Calculated properties

BaZnAlSi2 (No. 119)
functional: DFT (LDA)
density of electronic states g(E) within roughly 0.4 eV on either side of the Fermi level: 0.379 states/eV per atom

HfNi4Si2 (P42/mnm), Ga substituting for Si, 1 in 8
functional: GAM
substitution energy: 1.60 eV

RaRhF6 (R-3m), (11-20) surface, 3.8 Å film
functional: DFT-HSE06
largest on-site spin moment: 0.680 Bohr magnetons

Mo4Se7S (R3m), sheet, 1 layer
functional: r2SCAN+D3(BJ)
cleavage energy: 0.43 J/m2